First-principles data

Task: estimate the r2SCAN result for Cr3Si-type V3Pt (2 1 1).
Answer: surface formation energy 2.76 J m⁻²

Task: estimate the r2SCAN result for triclinic Li18Cd11Sn9SbHS39 in #1.
Answer: energy above the convex hull of competing phases 28 meV atom⁻¹